First-principles data

* ordered PtSe0.25S0.75Te, nanosheet: PBEsol (remark: doubtful: the cell and its end members may not have kept one structure) ΔE_mix vs. isostructural 2D PtSeTe and 2D PtSTe -1.530 meV atom⁻¹